DFT results

1. Al6CoCu2Ni3 in Amm2, neutral copper on the nickel site (Cu_Ni) (site 1 of 3), 24-atom host supercell: LDA (remark: doubtful) net spin moment of the cell 0.000 μB, largest spin moment on one atom 0.000 μB